Computed values

Ca2Ge0.375Si0.625O4 (Pnma), random alloy by r²SCAN -> enthalpy of formation -3.13 eV per atom
C8H5CuN7O2 (P-1) by r2SCAN+rVV10 -> enthalpy of formation 0.02 eV per atom
Ba2PdIn (R3m) by r2SCAN+rVV10 -> enthalpy of formation -0.50 eV per atom
YSi0.5Ga0.5 (Cmcm), random solid solution by r²SCAN -> enthalpy of formation -0.85 eV per atom
Ca2Pt3O8 (R-3m) by r²SCAN -> enthalpy of formation -1.54 eV per atom
Ca2Mn2Si2C (I4/mmm) by r2SCAN+rVV10 -> enthalpy of formation -0.34 eV per atom
Sc0.25Y0.75VO4 (I41/amd), random alloy by r²SCAN -> enthalpy of formation -3.25 eV per atom
LaY0.5In0.5O3 (Pnma), random alloy by r²SCAN -> enthalpy of formation -3.27 eV per atom
Cu0.25Ag0.75AlSe2 (I-42d), random solid solution by r²SCAN -> enthalpy of formation -0.74 eV per atom
Cs2ThBr8 (C2/m) by r2SCAN+rVV10 -> enthalpy of formation -1.62 eV per atom
GdTi0.5Al0.5O3 (Pnma), random alloy by r2SCAN+U -> enthalpy of formation -3.59 eV per atom
Cu2Hg0.25Fe0.75GeS4 (I-42m), random solid solution by r²SCAN -> enthalpy of formation -0.45 eV per atom
Ta0.75Nb0.25 (Im-3m), random solid solution by r²SCAN -> enthalpy of formation 0.00 eV per atom
anhydrite (CaSO4) (Cmcm) by r²SCAN -> enthalpy of formation -2.39 eV per atom; vs measured: formation enthalpy = -1434.5 kJ/mol, or -2.4779 eV/atom (anhydrite, 298 K)
SrZr0.625Hf0.375O3 (Pnma), random solid solution by r²SCAN -> enthalpy of formation -3.61 eV per atom
Zr3Al3C5 (P63/mmc) by r²SCAN -> enthalpy of formation -0.69 eV per atom
SrAg0.5Cu0.5SF (P4/nmm), random solid solution by r²SCAN (remark: The cell didn't keep the structure that is given, since its atoms moved up to 1.3 Å from their sites and the atoms of one kind of site moved 0.43 Å together, so its values are those of a distorted form) -> enthalpy of formation -2.28 eV per atom
ordered CdTe0.25Se0.75 (R3m) by r2SCAN+rVV10 -> enthalpy of formation -0.66 eV per atom
Sr0.25Ba0.75Cu2Ga (R-3m), random alloy by r²SCAN -> enthalpy of formation -0.26 eV per atom
CaV0.875Ti0.125O3 (Pnma), random alloy by r2SCAN+U -> enthalpy of formation -3.01 eV per atom
Nb4O5 (P42/nmc) by r²SCAN -> enthalpy of formation -2.41 eV per atom
Mn0.5Co0.5Pt3 (Pm-3m), random solid solution by r²SCAN -> enthalpy of formation -0.32 eV per atom
Fe1.5Rh0.5O3 (R-3c), random solid solution by r2SCAN+U -> enthalpy of formation -1.50 eV per atom
LuNi0.75Cr0.25O3 (P21/c), random solid solution by r2SCAN+U -> enthalpy of formation -2.66 eV per atom
YCr0.75Mn0.25O3 (Pnma), random solid solution by r2SCAN+U -> enthalpy of formation -3.17 eV per atom
Ir3Si5 (P21/c) by r²SCAN -> enthalpy of formation -0.67 eV per atom
Ba3V1.8Nb0.2O8 (R-3m), random solid solution by r²SCAN -> enthalpy of formation -3.15 eV per atom
Sb3SI4Cl3 (P3m1) by r2SCAN+rVV10 -> enthalpy of formation -0.57 eV per atom
Ge0.733In0.267Te (Fm-3m), random solid solution by r2SCAN+rVV10 (remark: The cell didn't keep the structure that is given, since the atoms of one kind of site moved 0.13 Å together, so its values are those of a distorted form) -> enthalpy of formation -0.12 eV per atom
Ni0.254Rh0.746 (Fm-3m), random solid solution by r²SCAN -> enthalpy of formation 0.04 eV per atom
Sc3RuC4 (Immm) by r²SCAN -> enthalpy of formation -0.59 eV per atom
zircon-type LuVO4 by r²SCAN -> enthalpy of formation -3.25 eV per atom